DFT results

| crystal | system | functional | remark | result |
|---|---|---|---|---|
| non-crystalline HfO2 with 6.7 surface OH groups per square nanometer | reaction O-H* + ZrCp(NMe2)3 → O-Zr(C5H5)(NMe2)2* + HNMe2 (ZrCp(NMe2)3 = (cyclopentadienyl)tris(dimethylamido)zirconium) at a full inhibitor layer of (dimethylamino)trimethylsilane (bound by SiMe3(NMe2) + H* → SiC3H9* + C2H7N; 2.5 per nm²), less one molecule per cell,, at a gas pressure of 10 Pa, in a 1.19 nm² simulation cell | transition-state theory on ωB97M-V//r2SCAN+rVV10 | not checked against measurements; a higher saddle may lie on the way; an unconfirmed saddle; one patch of a glass that a learned potential made; with estimated vibrations | Arrhenius activation energy at 250 °C, relative to the adsorbed state 0.56 eV; log10(k/s⁻¹) from the adsorbed state at 250 °C 3.8; log10 of the backward rate constant (s⁻¹) at 250 °C 6.1; log10 of the fraction of impinging molecules that react at 250 °C -3.9 |
| α-cristobalite SiO2(101) slab with 4.9 Si-H terminations per nm² of surface | reaction Si-H* + Hf(NEtMe)4 → Si-NEtMe* + HfH(NEtMe)3 (Hf(NEtMe)4 = tetrakis(ethylmethylamido)hafnium), at a gas pressure of 10 Pa, in a 1.63 nm² simulation cell | transition-state theory on rev-vdW-DF2//r2SCAN+rVV10 | this method missed its lab check on sticking probabilities; an unconfirmed saddle; with estimated vibrations | Arrhenius activation energy at 250 °C, relative to the adsorbed state 0.65 eV; log10(k/s⁻¹) from the adsorbed state at 250 °C 2.4; log10 of the backward rate constant (s⁻¹) at 250 °C 11.2; log10 of the fraction of impinging molecules that react at 250 °C -11.5 |
| bare ruthenium(0001) | reaction [C8H17O3P]H* + RuO4 → [C8H17O3P]ORuO2(OH)* at a full inhibitor layer of octylphosphonic acid (bound by OctPO3H2 → PC8H18O3* + ½ H2; 5.7 per nm²), at a gas pressure of 10 Pa, in a 1.57 nm² simulation cell | transition-state theory on r2SCAN+rVV10 | not checked against measurements; with estimated vibrations | Arrhenius activation energy at 250 °C, relative to the adsorbed state 1.32 eV; log₁₀ of the Arrhenius prefactor for the surface reaction starting from the adsorbed state, in s⁻¹, at 250 °C 10.9; log10(k/s⁻¹) from the adsorbed state at 250 °C -1.9; log10 of the backward rate constant (s⁻¹) at 250 °C -5.9; log10 of the fraction of impinging molecules that react at 250 °C -9.3 |
| clean TiN(100) | reaction [C7H8N]* + MoCl5 → Cl* + [C7H8N]MoCl4* at a full inhibitor layer of p-toluidine (bound by toluidine → C7H8N* + ½ H2; 5.6 per nm²), less one molecule per cell,, at a gas pressure of 10 Pa, in a 1.78 nm² simulation cell | transition-state theory on optB88-vdW//r2SCAN+rVV10 | not checked against measurements; each molecule is taken to wait as the bound ion; from a constrained structure, not a true saddle; the adsorbed precursor is ionized, so this holds only at about one per cell; the top may be a constrained point on the way into the layer; the top of the way in, as none of the reaction's own was located; with estimated vibrations | Arrhenius activation energy at 400 °C, relative to the adsorbed state 2.16 eV; log10(k/s⁻¹) from the adsorbed state at 400 °C -5.0; base-10 logarithm of the per-site forward rate in s⁻¹ at 400 °C, assuming no reverse reaction -8.7 |
| bare copper(111) | reaction [C8H17O3P]H* + HfCl4 → [C8H17O3P]HfCl3* + HCl at a full inhibitor layer of octylphosphonic acid (bound by OctPO3H2 → PC8H18O3* + ½ H2; 5.4 per nm²), less one molecule per cell,, at a gas pressure of 10 Pa, in a 1.48 nm² simulation cell | transition-state theory on optB88-vdW//r2SCAN+rVV10 | not checked against measurements; from a constrained structure, not a true saddle; the reference layer relaxed to a lower form; the top may be a constrained point on the way into the layer; with estimated vibrations | Arrhenius activation energy at 250 °C, relative to the adsorbed state 1.12 eV; log10(k/s⁻¹) from the adsorbed state at 250 °C 1.3; log10 of the fraction of impinging molecules that react at 250 °C -12.8 |
| bare tungsten(110) | reaction Al(iBu)3 → Al(iBu)2* + iBu* (Al(iBu)3 = triisobutylaluminium) at a full inhibitor layer of aniline (bound by aniline → C6H6N* + ½ H2; 2.7 per nm²), less one molecule per cell,, at a gas pressure of 10 Pa, in a 1.48 nm² simulation cell | transition-state theory on r2SCAN+rVV10 | not checked against measurements; from a constrained structure, not a true saddle; with estimated vibrations | Arrhenius activation energy at 250 °C, relative to the adsorbed state 0.43 eV; log₁₀ of the Arrhenius prefactor for the surface reaction starting from the adsorbed state, in s⁻¹, at 250 °C 11.8; log10(k/s⁻¹) from the adsorbed state at 250 °C 7.6; log10 of the backward rate constant (s⁻¹) at 250 °C 6.3; base-10 logarithm of the per-site forward rate in s⁻¹ at 250 °C, assuming no reverse reaction 4.2 |